First-principles data

Compound & Case & Method & Remark & Result \\
\hline
amorphous-phase In2O3 & O atom (bonded to 4 In; 3.97 Å from the defect) at interstitial H (charge -1; as a hydroxyl; nearest metals In at 2.4 Å, In at 2.6 Å, In at 2.6 Å, In at 2.9 Å and In at 2.9 Å) & r²SCAN & not checked against measurements; a learned potential made the glass; it may ionize in a larger cell; metals trap two of the electrons, and in HSE06 such forms are almost never as stable as charge +1; includes a lasting rearrangement of the glass; without the cell's charged background, about 0.2 eV higher per unit of positive charge; with the core hole its sign may differ & O 1s binding energy shift in the initial-state approximation, relative to the O mean in the pristine film 0.34 eV; initial-state O 1s core-level binding energy shift relative to the same atom in the defect-free structure -0.01 eV \\
Ni(CH2CHCH2)2 adsorbed at 13.4 Si nm⁻² precoverage on the Ni-terminated δ-Ni2Si(100) surface (axes b<a<c) & slab area 1.05 × 10⁻¹⁴ cm² per cell & optB88-vdW//rev-vdW-DF2 & the same calculation in rev-vdW-DF2 missed its lab check on clean surfaces; the surface itself rearranges; the clean surface was searched harder than the layer; it binds differently on the clean surface & change in adsorbate binding energy from the clean surface (positive = weakened, negative = strengthened) 0.08 eV \\
H atom transfer from adsorbed CH2CHCH to the Al-terminated NiAl(100) surface, leaving CHCHCH* & - & harmonic transition-state theory on rev-vdW-DF2 & this method missed its lab check on barriers & log10 of the forward rate constant in s⁻¹ at 200 °C 5.4; log10 of the forward rate constant in s⁻¹ at 300 °C 6.9; log10 of the forward rate constant in s⁻¹ at 400 °C 7.9; log10 k_b (s⁻¹ per site, unit coverages) at 300 °C 0.0 \\
amorphous InGaZnO_x (In/Ga/Zn molar ratio 2/3/1) & O atom (neighbours Ga at 1.85 Å (which has 4 O), Ga at 2.00 Å (5 O), In at 2.10 Å (6 O)), melt-quench model no. 8, without defects, 1 eV smearing, energy calibration from the experimental ZnO peak position & LAK with a full core hole on r2SCAN geometries & not checked against measurements; a learned potential made the glass & peak absorption cross section at the oxygen K edge (1st peak out of 2) 1.09 Mb; O K-edge absorption cross section at the 2nd of 2 peaks 0.62 Mb \\